We ran r²SCAN+rVV10 on PCl3 adsorbed on α-cristobalite SiO2(101) with 2.4 × 10¹⁴ OSiMe3 and 2.4 × 10¹⁴ OH per cm² (not dissociated, surface concentration 0.61E14 cm-2) (remark: distant slab atoms move, so it may depend on the cell's size; one of several forms of this termination) and found that its Bader charge on the adsorbate (net, positive for electron loss) is 0.00 e and its adsorption-induced vacuum level shift is 0.06 eV.
When Mo(110) with adsorbed Mo(NO) is calculated with rev-vdW-DF2 (remark: a ligand is bound by another atom than usual; some starts fell apart, so it may be short-lived), the Bader charge on the adsorbate (net) is -1.12 e, the ΔΦ upon adsorption (1 adsorbate per 1.12 nm²) is -0.19 eV and the highest adsorbate normal-mode frequency (harmonic approximation) is 733 cm⁻¹.
We ran rev-vdW-DF2 on atomic Ru adsorbed on Ru(0001) precovered with 5.9 CO per nm² (1.02 nm² cell) and found that its Bader charge on the adsorbate (net) is 0.03 e, its work-function difference between the surface with and without the adsorbate is -0.34 eV and its highest adsorbate normal-mode frequency (harmonic approximation) is 212 cm⁻¹.
When Rh(acac)3 adsorbed on Rh(111) precovered with 3.8 CO per nm² (1.57 nm² cell, acac: acetylacetonate) is calculated with rev-vdW-DF2, the Bader charge on the adsorbate (net) is -0.34 e, the work-function difference between the surface with and without the adsorbate is -1.81 eV and the highest adsorbate normal-mode frequency (harmonic approximation) is 3114 cm⁻¹.